DFT results

* monoclinic ThNaKCl<sub>6</sub> (space group Cm): MACE-MPA-0 (machine-learned potential) formation energy from the elements -2.2 eV per atom